(02-21)-oriented intermetallic Zr<sub>4</sub>W<sub>3</sub>Re<sub>5</sub> surface (#166) | DFT-r2SCAN | surface formation energy: 2.99 J m⁻²